GaBNP, Ge dopant on a Ga site in a sheet, 1 in every 8 substituted by LDA => work function φ 3.95 eV
Hf2Ti3Ge4 in P21/c, (010) surface, 10.3 Å film by r²SCAN => work function φ 3.41 eV